Computed values

We ran r2SCAN+rVV10 on the reaction Si-Si + NH3 → Si-NH2 + H-Si of one molecule with one Si-Si bond in amorphous Si40O70 (SiOₓ, x = 1.75) (selected typical bond: 2.35 Å, target Si coordination: 3 O and 1 Si, leaving Si coordination: 3 O and 1 Si, angles to the bond at the leaving atom: 102°, 103°, 132°) (remark: this method missed its lab check on reaction energies; the glass is a bond-switching model; other bonds change too) and found that its free energy of reaction (each gas at 1 bar, 25 °C) is 0.63 eV, its free energy of reaction (each gas at 1 bar, 400 °C) is 1.32 eV and its free energy of reaction (each gas at 1 bar, 900 °C) is 2.20 eV.

When the reaction B-O + H2 → B-H + H-O of one molecule with one B-O bond in borosilicate glass (Si30B8O72 model, Si:B = 15:4) (a single 1.38 Å bond, picked for its low product energy, between the attacked B (bound to 3 O) and the leaving O (bound to 2 B, bond angle 130°)) is calculated with r2SCAN+rVV10 (remark: this method missed its lab check on reaction energies; the glass is a bond-switching model), the free energy of reaction (each gas at 1 bar, 25 °C) is 0.92 eV, the free energy of reaction (each gas at 1 bar, 400 °C) is 1.37 eV and the free energy of reaction (each gas at 1 bar, 900 °C) is 1.97 eV.

We ran r2SCAN+rVV10 on the reaction W-O + HCl → W-Cl + H-O of one molecule with one W-O bond in amorphous WO3 (at one 1.69 Å bond picked as typical, with the attacked W bonded to 5 O, and the leaving O to 1 W) (remark: this method missed its lab check on reaction energies; a learned potential made the glass; its cells are open ones, with large voids; the search is unsure in glasses with a metal; the attacked bond doesn't fully break) and found that its free energy of reaction (each gas at 1 bar, 25 °C) is 0.33 eV, its free energy of reaction (each gas at 1 bar, 400 °C) is 0.91 eV and its free energy of reaction (each gas at 1 bar, 900 °C) is 1.65 eV.

We ran r2SCAN+rVV10 on the reaction Al-O + HF → Al-F + H-O of one molecule with one Al-O bond in glassy MgAl2O4 (at a representative 1.73 Å Al–O bond, attacked Al coordinated by 4 O, leaving O by 2 Al and 2 Mg at 118°, 127° and 130° to the bond) (remark: this method missed its lab check on reaction energies; a learned potential made the glass; other bonds change too; the search is unsure in glasses with a metal; the molecule falls apart with no barrier; the attacked bond doesn't fully break) and found that its free energy of reaction (each gas at 1 bar, 25 °C) is -0.04 eV, its free energy of reaction (each gas at 1 bar, 400 °C) is 0.54 eV and its free energy of reaction (each gas at 1 bar, 900 °C) is 1.30 eV.

We ran r2SCAN+rVV10 on the reaction Al-O + H2 → Al-H + H-O of one molecule with one Al-O bond in amorphous Al2SiO5 (at one 1.76 Å bond picked as typical, with the attacked Al bonded to 4 O, and the leaving O to 3 Al at angles of 114° and 128° to the bond) (remark: this method missed its lab check on reaction energies; a learned potential made the glass; the search is unsure in glasses with a metal; the attacked bond doesn't fully break) and found that its free energy of reaction (each gas at 1 bar, 25 °C) is 2.61 eV, its free energy of reaction (each gas at 1 bar, 400 °C) is 3.11 eV and its free energy of reaction (each gas at 1 bar, 900 °C) is 3.78 eV.

When the reaction Si-O + HBr → Si-Br + H-O of one molecule with one Si-O bond in fluorine-doped silicate glass (SiOF) with 7 at% F (Si36F8O68 supercell) (at a typical Si–O–Si linkage of 150°, breaking bond 1.62 Å, target Si bonded to 4 O, leaving O to 2 Si) is calculated with r2SCAN+rVV10 (remark: this method missed its lab check on reaction energies; the glass is a bond-switching model), the free energy of reaction (each gas at 1 bar, 25 °C) is 1.58 eV, the free energy of reaction (each gas at 1 bar, 400 °C) is 2.15 eV and the free energy of reaction (each gas at 1 bar, 900 °C) is 2.88 eV.

We ran r2SCAN+rVV10 on the reaction Si-N + H2 → Si-H + H-N of one molecule with one Si-N bond in glassy Si4O5N2 (site picked for a low transition state and a low product: 1.84 Å bond, attacked Si coordinated by 3 O and 1 N, leaving N coordinated by 3 Si at 110°, 142° to the bond) (remark: this method missed its lab check on reaction energies; a learned potential made the glass) and found that its free energy of reaction (each gas at 1 bar, 25 °C) is -0.89 eV, its free energy of reaction (each gas at 1 bar, 400 °C) is -0.40 eV and its free energy of reaction (each gas at 1 bar, 900 °C) is 0.26 eV.

When the reaction S-S + CH3OH → S-OCH3 + H-S of one molecule with one S-S bond in glassy GeS2 (single S–S bond (2.06 Å) chosen for a low TS energy, attacked S with 1 S and 1 Ge neighbours, leaving S with 1 S and 1 Ge neighbours at an angle of 93° to the bond) is calculated with r2SCAN+rVV10 (remark: this method missed its lab check on reaction energies; a learned potential made the glass), the free energy of reaction (each gas at 1 bar, 25 °C) is 1.18 eV, the free energy of reaction (each gas at 1 bar, 400 °C) is 1.81 eV and the free energy of reaction (each gas at 1 bar, 900 °C) is 2.59 eV.

We ran r2SCAN+rVV10 on the reaction P-O + HBr → P-Br + H-O of one molecule with one P-O bond in borophosphosilicate glass with three B and two P to 14 Si (modelled as Si28B6P4O75) (at one 1.56 Å bond picked for a low transition state, with the attacked P bonded to 4 O, and the leaving O to 1 B and 1 P at an angle of 110° to the bond) (remark: this method missed its lab check on reaction energies; the glass is a bond-switching model; other bonds change too; includes a lasting rearrangement of the glass) and found that its free energy of reaction (each gas at 1 bar, 25 °C) is 1.12 eV, its free energy of reaction (each gas at 1 bar, 400 °C) is 1.70 eV and its free energy of reaction (each gas at 1 bar, 900 °C) is 2.43 eV.

When the reaction Sn-O + HBr → Sn-Br + H-O of one molecule with one Sn-O bond in glassy SnO2 (single typical site: bond length 2.06 Å, Sn under attack with 5 O neighbors, departing O with 3 Sn neighbors and angles to the bond of 119° and 131°) is calculated with r2SCAN+rVV10 (remark: this method missed its lab check on reaction energies; a learned potential made the glass; other bonds change too; the search is unsure in glasses with a metal; the molecule falls apart with no barrier), the free energy of reaction (each gas at 1 bar, 25 °C) is 3.50 eV, the free energy of reaction (each gas at 1 bar, 400 °C) is 4.15 eV and the free energy of reaction (each gas at 1 bar, 900 °C) is 4.99 eV.

We ran r2SCAN+rVV10 on the reaction Zn-O + HBr → Zn-Br + H-O of one molecule with one Zn-O bond in glassy InGaZnO4 (at one 1.97 Å bond picked for a low product, with the attacked Zn bonded to 4 O, and the leaving O to 2 Zn and 2 In at angles of 84°, 113° and 166° to the bond) (remark: this method missed its lab check on reaction energies; a learned potential made the glass; other bonds change too; the search is unsure in glasses with a metal; the molecule falls apart with no barrier; the attacked bond doesn't fully break) and found that its free energy of reaction (each gas at 1 bar, 25 °C) is -0.32 eV, its free energy of reaction (each gas at 1 bar, 400 °C) is 0.30 eV and its free energy of reaction (each gas at 1 bar, 900 °C) is 1.11 eV.

We ran r2SCAN+rVV10 on the reaction Si-O + H2S → Si-SH + H-O of one molecule with one Si-O bond in amorphous organosilicate dielectric (SiCOH) containing one -CH3 group per silicon atom (simulated as Si22C22O33H66) (one representative site, d(Si–O) = 1.61 Å, ∠Si–O–Si = 149°, attacked Si bound to 3 O + 1 C, leaving O to 2 Si) (remark: this method missed its lab check on reaction energies; the glass is a bond-switching model) and found that its free energy of reaction (each gas at 1 bar, 25 °C) is 1.54 eV, its free energy of reaction (each gas at 1 bar, 400 °C) is 2.11 eV and its free energy of reaction (each gas at 1 bar, 900 °C) is 2.81 eV.

When the reaction Ge-Ge + CH3OH → Ge-OCH3 + H-Ge of one molecule with one Ge-Ge bond in glassy GeSe (typical single bond, r = 2.6 Å, attacked Ge (3 Se, 1 Ge), leaving Ge (2 Se, 1 Ge, at 94° and 103° to the bond)) is calculated with r2SCAN+rVV10 (remark: this method missed its lab check on reaction energies; a learned potential made the glass; the attacked bond doesn't fully break), the free energy of reaction (each gas at 1 bar, 25 °C) is 1.28 eV, the free energy of reaction (each gas at 1 bar, 400 °C) is 2.00 eV and the free energy of reaction (each gas at 1 bar, 900 °C) is 2.90 eV.

When the reaction Si-O + HBr → Si-Br + H-O of one molecule with one Si-O bond in organosilicate glass (SiCOH) with one methyl group to three Si (modelled as Si30C10O55H30) (at one 1.65 Å bond picked for a low transition state, with the attacked Si bonded to 3 O and 1 C, and the leaving O to 2 Si at an angle of 122° to the bond) is calculated with r2SCAN+rVV10 (remark: this method missed its lab check on reaction energies; the glass is a bond-switching model), the free energy of reaction (each gas at 1 bar, 25 °C) is 0.79 eV, the free energy of reaction (each gas at 1 bar, 400 °C) is 1.33 eV and the free energy of reaction (each gas at 1 bar, 900 °C) is 2.00 eV.

When the reaction Si-O + HBr → Si-Br + H-O of one molecule with one Si-O bond in glassy MgSiO3 (single typical site, bond length 1.73 Å, target Si coordination: 4 O, leaving O coordination: 2 Si and 1 Mg, angles to the bond at O: 120°, 132°) is calculated with r2SCAN+rVV10 (remark: this method missed its lab check on reaction energies; a learned potential made the glass; other bonds change too; the search is unsure in glasses with a metal; the molecule falls apart with no barrier), the free energy of reaction (each gas at 1 bar, 25 °C) is 2.01 eV, the free energy of reaction (each gas at 1 bar, 400 °C) is 2.62 eV and the free energy of reaction (each gas at 1 bar, 900 °C) is 3.40 eV.

We ran r2SCAN+rVV10 on the reaction Si-O + CH3OH → Si-OCH3 + H-O of one molecule with one Si-O bond in glassy Si2N2O (attack at the Si of one SiO3N1 unit, 1.63 Å bond picked for low saddle-point energy, leaving O shared by 2 Si with a bridging angle of 122°) (remark: this method missed its lab check on reaction energies; a learned potential made the glass; the attacked bond doesn't fully break) and found that its free energy of reaction (each gas at 1 bar, 25 °C) is 0.10 eV, its free energy of reaction (each gas at 1 bar, 400 °C) is 0.82 eV and its free energy of reaction (each gas at 1 bar, 900 °C) is 1.74 eV.

When the reaction As-Se + H2 → As-H + H-Se of one molecule with one As-Se bond in glassy As2Se3 (at a typical As–Se–As linkage of 91°, breaking bond 2.42 Å, target As bonded to 3 Se, leaving Se to 2 As) is calculated with r2SCAN+rVV10 (remark: this method missed its lab check on reaction energies; a learned potential made the glass; the attacked bond doesn't fully break), the free energy of reaction (each gas at 1 bar, 25 °C) is 1.43 eV, the free energy of reaction (each gas at 1 bar, 400 °C) is 1.89 eV and the free energy of reaction (each gas at 1 bar, 900 °C) is 2.49 eV.

We ran r2SCAN+rVV10 on the reaction Ga-O + HF → Ga-F + H-O of one molecule with one Ga-O bond in glassy Ga2O3 (breaking one 1.79 Å bond, chosen for its low saddle-point energy, between an attacked Ga with 4 O ligands and a leaving O linking 2 Ga at an angle of 103°) (remark: this method missed its lab check on reaction energies; a learned potential made the glass; other bonds change too; the search is unsure in glasses with a metal; the molecule falls apart with next to no barrier; the attacked bond doesn't fully break) and found that its free energy of reaction (each gas at 1 bar, 25 °C) is -1.04 eV, its free energy of reaction (each gas at 1 bar, 400 °C) is -0.46 eV and its free energy of reaction (each gas at 1 bar, 900 °C) is 0.28 eV.

When the reaction Ta-N + H2 → Ta-H + H-N of one molecule with one Ta-N bond in glassy Ta3N5 (single typical site: bond length 2.18 Å, Ta under attack with 6 N neighbors, departing N with 3 Ta neighbors and angles to the bond of 92° and 95°) is calculated with r2SCAN+rVV10 (remark: this method missed its lab check on reaction energies; a learned potential made the glass; other bonds change too; the search is unsure in glasses with a metal; the attacked bond doesn't fully break), the free energy of reaction (each gas at 1 bar, 25 °C) is 1.15 eV, the free energy of reaction (each gas at 1 bar, 400 °C) is 1.67 eV and the free energy of reaction (each gas at 1 bar, 900 °C) is 2.38 eV.

When the reaction Al-O + HBr → Al-Br + H-O of one molecule with one Al-O bond in amorphous Al3O3N (at one 1.74 Å bond picked for a low transition state, with the attacked Al bonded to 2 O and 2 N, and the leaving O to 3 Al at angles of 90° and 124° to the bond) is calculated with r2SCAN+rVV10 (remark: this method missed its lab check on reaction energies; a learned potential made the glass; other bonds change too; the search is unsure in glasses with a metal; the molecule falls apart with no barrier; the attacked bond doesn't fully break), the free energy of reaction (each gas at 1 bar, 25 °C) is 1.63 eV, the free energy of reaction (each gas at 1 bar, 400 °C) is 2.22 eV and the free energy of reaction (each gas at 1 bar, 900 °C) is 2.97 eV.

We ran r2SCAN+rVV10 on the reaction Si-Si + HCl → Si-Cl + H-Si of one molecule with one Si-Si bond in a-Si:H with C_H = 10 at.% (simulation cell: H12Si108) (chosen typical bond 2.29 Å, attacked Si 1×H + 3×Si, leaving Si 4×Si at 103°, 113°, 123° to the bond) (remark: this method missed its lab check on reaction energies; a learned potential made the glass; other bonds change too; some cells of the glass have a lower form; the attacked bond doesn't fully break) and found that its free energy of reaction (each gas at 1 bar, 25 °C) is 1.17 eV, its free energy of reaction (each gas at 1 bar, 400 °C) is 1.72 eV and its free energy of reaction (each gas at 1 bar, 900 °C) is 2.42 eV.